First-principles data

LaO₉V₃ (P2₁/m, #11) by r²SCAN → 11 component of the elastic stiffness tensor in Voigt notation 90.3 GPa, 12 component of the elastic stiffness tensor in Voigt notation 53.3 GPa, 13 component of the elastic stiffness tensor in Voigt notation 55.1 GPa, 22 component of the elastic stiffness tensor in Voigt notation 173 GPa, 23 component of the elastic stiffness tensor in Voigt notation 82.9 GPa, 33 component of the elastic stiffness tensor in Voigt notation 142 GPa
Mg₃Ni₂Y₂ (Cmmm, #65) by r²SCAN → shear modulus G 27.7 GPa, elastic modulus (E) 71.2 GPa, Poisson coefficient 0.29, crystallographic density D_x 4.06 g/cm^3, hydrostatic bulk modulus 55.2 GPa, universal anisotropy index A^U 1.4
Al₂Ge₂La₃ (C2/m, #12) by r²SCAN → cell volume per atom 26.6 Å^3/atom
B₄MgV (P6/mmm, #191) by r²SCAN (remark: With all its spins parallel, the crystal lies 41 meV per spin above this order in r2SCAN, which is far less than in the model. So its spins don't follow the model, and none of these values can be relied on) → Weiss constant θ -448 K